Calculated properties

[r2SCAN ΔSCF on r2SCAN+rVV10 geometries] bare RuAl (110) substrate, surface Ru atom (bonded to 6 Al and 4 Ru, and to 2 C and Ni of the adsorbate; 0.2 Å above the adsorbate-free surface's top heavy atom; one of 2 alike) beside intact adsorbed NiCp2, surface concentration Γ = 1.00 nm⁻² (remark: its lab check passed, but had no case like this; partly dissociated, with a bond stretched by over 18%): ΔBE(Ru 3d5/2) vs. the substrate peak = 0.29 eV, Ru 3d5/2 XPS shift due to initial-state effects, measured from the substrate's own peak = 0.38 eV